RuCp2 adsorbed on bare zinc-blende ZnS(110), associative (non-dissociative) adsorption at 0.82 nm⁻² / r2SCAN+rVV10 / minimum C-Zn distance between adsorbate C and surface Zn: 2.44 angstrom / largest-magnitude change in Ru-C bond length on adsorption (signed): -0.021 angstrom / maximum adsorption-induced C–C bond length change: 0.016 angstrom
hexafluoroacetylacetone (enol) adsorbed on bare wurtzite ZnO(10-10), associative (non-dissociative) adsorption at 0.75 nm⁻² / r2SCAN+rVV10 (remark: at best metastable, as a reacted form is lower in r2SCAN+rVV10) / minimum C-Zn distance between adsorbate C and surface Zn: 2.11 angstrom / minimum O-Zn distance between adsorbate O and surface Zn: 1.99 angstrom / minimum C-O distance between adsorbate C and surface O: 1.48 angstrom / minimum H···O distance of the O–H···O hydrogen bonds donated by the adsorbate: 1.50 angstrom / maximum adsorption-induced C–C bond length change: 0.171 angstrom / largest-magnitude change in C-O bond length on adsorption (signed): 0.052 angstrom